DFT results

rhombohedral KTiPCl in R3m, rhombohedral
functional: PET-OMat-S (machine-learned potential)
cell volume per atom: 23.3 Å³ per atom